Computed values

crystal; symmetry; theory; E_form [eV/atom]
CaZn4S4Se; R3m; vdW-DF-cx; -1.0
Ba2Ag5BiSe2S4; C2/m; r2SCAN; -0.9
ordered Ga0.2Al0.8As; I-4; PET-MAD-S 1.6 (machine-learned potential); -0.6
ordered Ta0.25Nb1.75Mo; I4/mmm; SevenNet-l3i5 (machine-learned potential); -0.1
TaIr5; Cmmm; r2SCAN+rVV10+SOC; -0.5
ScZr3C; Pm-3m; SOGGA11; -0.4
BaMg2AgAl; I4mm; LDA; -0.2
Ni2AgSn; P63/mmc; LAK; 0.2